{"compound": "monoclinic zirconia", "system": "S atom occupying an O lattice site, charge +3, spin 1/2, on the O site with 3 Zr at a mean 2.09 Å, about C1 symmetry, nucleus: O with 1 S at 1.64 Å and 3 Zr at 2.25 to 2.38 Å, 1.64 Å from the atom with the most spin", "method": "hybrid DFT (HSE06)", "remark": "this charge is never the stable one", "net p spin on the atom (in its PAW sphere) [electrons]": 0.084}
{"compound": "protonolysis reaction BH2CH3(g) + H2(g) → BH3(g) + CH4(g)", "method": "PBE0-D3(BJ)//ωB97X-D3(BJ)", "reaction enthalpy at 298 K [kJ/mol]": 0.8}
{"compound": "bare Ag(111)", "system": "ordered monolayer of the phosphonic acid C11H26NO3P (R-PO(OH)2 → RPO3H* + ½ H2, R = 11-aminoundecyl)", "method": "r2SCAN+rVV10 on rev-vdW-DF2 geometries", "remark": "not checked against measurements; a small difference, which magnifies errors", "reaction energy per added molecule (on going from 3.47 to 3.97 per nm², negative if favourable) [eV]": -2.9, "reaction energy per added molecule (on going from 3.97 to 4.63 per nm², negative if favourable) [eV]": -2.2}
{"compound": "trisilylamine adsorbed on hydroxylated monoclinic HfO2(001), with 7.6 bridging OH per nm²", "system": "0.95 intact molecules per nm²", "method": "RPBE-D3//r2SCAN+rVV10", "remark": "not checked against measurements", "adsorption energy (negative if bound) [eV]": -0.55}